Formula & Symmetry & System & Method & Remark & Result \\
\hline
ditantalum nitride & P-31m & cadmium at an interstitial site & RPBE on r2SCAN geometries & not checked against measurements & heat of solution of Cd from bulk cadmium 8.81 eV \\
nickel disilicide & Fm-3m & tungsten at an interstitial site & optB86b-vdW on r2SCAN geometries & not checked against measurements & heat of solution of W from bulk tungsten 0.85 eV \\
rhodium aluminide & Pm-3m & germanium incorporated on the aluminum sublattice & PBEsol on r2SCAN geometries & not checked against measurements & solution energy of Ge relative to bulk Ge and bulk Al 1.63 eV \\
Ga interstitial in hydrogenated amorphous silicon carbonitride (a-SiCN:H, 21 at.% H) & - & +2 charge state, Fermi level at the middle of the gap, averaged over supercells using the most stable site in each & r2SCAN+rVV10 on r2SCAN geometries & not checked against measurements; the glass is a bond-switching model; the guest binds to a flaw of the glass in some cells; the glass settled further in some cells & heat of solution relative to bulk Ga 1.66 eV; solution energy with a gas-phase Ga atom as reference -1.37 eV \\
iridium oxide & P4_2/mnm & lithium at an interstitial site & RPBE on r2SCAN geometries & not checked against measurements & heat of solution of Li from bulk lithium -1.13 eV \\
molybdenum monocarbide & P-6m2 & hafnium incorporated on the molybdenum sublattice, Δμi ≤ 0 and vacancy E_f ≥ 0 as the only bounds on the rich limits, no limits from other compounds & PBEsol on r2SCAN geometries & not checked against measurements & solution energy of Hf under Mo-rich conditions, relative to bulk Hf 0.66 eV; solution energy of Hf under C-rich conditions, relative to bulk Hf 0.21 eV \\
a-Sc2O3 & - & one triplet O2 molecule, most stable site in a single supercell, center 2.32 Å from the nearest unperturbed host atom, shortest guest–host distance d(O–Sc) = 2.38 Å & r2SCAN+rVV10 & not checked against measurements; a learned potential made the glass; the search can miss sites where the gas takes an electron or reacts; the gas is partly an ion, which semilocal DFT favours; some of the gas's spin passes to the glass & E(host + dissolved gas) − E(host) − E(free gas) 0.54 eV; zero-point energy (ZPE) contribution to the energy of solution 0.05 eV \\
a-Nb2O5 & - & one H2O molecule, most stable site in a single supercell, center 2.34 Å from the nearest unperturbed host atom, shortest guest–host distance d(H–O) = 1.72 Å & r2SCAN on r2SCAN+rVV10 geometries & not checked against measurements; a learned potential made the glass; for the intact gas, which may also react with the glass & E(host + dissolved gas) − E(host) − E(free gas) -1.08 eV \\
ditungsten nitride & I4_1/amd & scandium incorporated on the tungsten sublattice & PBEsol on r2SCAN geometries & not checked against measurements; the host's order may not be its lowest & solution energy of Sc relative to bulk Sc and bulk W -2.64 eV \\
additional iridium atom in the amorphous GeO2 matrix & - & -1 charge state, Fermi level at the middle of the gap, averaged over supercells using the most stable site in each & r2SCAN+rVV10 on r2SCAN geometries & not checked against measurements; a learned potential made the glass & heat of solution relative to bulk Ir 3.75 eV; solution energy with a gas-phase Ir atom as reference -3.82 eV \\
zirconium carbide & Fm-3m & cobalt incorporated on the carbon sublattice, Δμi ≤ 0 and vacancy E_f ≥ 0 as the only bounds on the rich limits, no limits from other compounds & PBEsol on r2SCAN geometries & not checked against measurements & solution energy of Co under Zr-rich conditions, relative to bulk Co 3.51 eV; solution energy of Co under C-rich conditions, relative to bulk Co 4.48 eV \\
ZrSi2 & Cmcm & P trapped at a vacancy of Si, the lowest of the inequivalent Si sites, P next to 2 Si and 6 Zr, including the vacancy's formation, P taken from P2 gas, removed Si referred to the pure element & r2SCAN+rVV10 on rescaled r2SCAN geometries & not checked against measurements & solution energy E_sol excluding zero-point energy -1.22 eV; dissolution energy with r2SCAN zero-point correction -1.19 eV \\